{"compound": "NiRbSe2", "space_group": "C2/c", "method": "rMGGAC", "density of states within about 0.4 eV of the Fermi energy [states/eV per atom]": 0.643}
{"compound": "Pt2GeSn", "space_group": "Fdd2", "method": "r²SCAN+SOC", "density of states within about 0.4 eV of the Fermi energy [states/eV per atom]": 0.381}
{"compound": "Co8W3Ta", "space_group": "P-4m2", "method": "HSE12", "density of states within about 0.4 eV of the Fermi energy [states/eV per atom]": 0.335, "DOS spin polarization near EF [%]": -23.56, "largest atomic spin magnetic moment [Bohr magnetons]": 2.304}
{"compound": "MoLaO4", "space_group": "C2/c", "method": "vdW-DF2", "density of states within about 0.4 eV of the Fermi energy [states/eV per atom]": 0.301, "DOS spin polarization near EF [%]": 81.21, "largest atomic spin magnetic moment [Bohr magnetons]": 0.747}
{"compound": "AlAg2", "space_group": "Pnma", "method": "PBEsol", "density of states within about 0.4 eV of the Fermi energy [states/eV per atom]": 0.253}
{"compound": "YFeCd5", "space_group": "P4/mmm", "method": "r2SCAN", "remark": "not the ground state", "density of states within about 0.4 eV of the Fermi energy [states/eV per atom]": 0.622, "largest atomic spin magnetic moment [Bohr magnetons]": 3.009, "isotropic Poisson ratio (VRH)": 0.343, "longitudinal sound velocity vl (polycrystalline) [km s⁻¹]": 3.492, "polycrystalline transverse sound velocity [km s⁻¹]": 1.707, "Debye temperature (elastic) [K]": 202.4}
{"compound": "CuRu9Fe2", "space_group": "P4/mmm", "system": "biaxially strained by +1.5% in the (001) plane, cell otherwise fixed", "method": "PBEsol", "density of states within about 0.4 eV of the Fermi energy [states/eV per atom]": 1.212, "DOS spin polarization near EF [%]": -3.31, "largest atomic spin magnetic moment [Bohr magnetons]": 1.307, "strain energy per atom [meV per atom]": 10.79, "half-trace of the in-plane stress tensor (compression negative) [GPa]": 8.873}
{"compound": "Ni7LuO12", "space_group": "Im-3", "method": "r2SCAN", "density of states within about 0.4 eV of the Fermi energy [states/eV per atom]": 0.327, "DOS spin polarization near EF [%]": -7.96, "largest atomic spin magnetic moment [Bohr magnetons]": 0.953}